Computed values

| Compound | System | Theory | Net spin moment of the cell [μB] | Largest spin moment on one atom [μB] |
|---|---|---|---|---|
| half-Heusler TiPtSn | vanadium-for-Ti substitution, 1 in 8 | AM05 | 1 | 1.335 |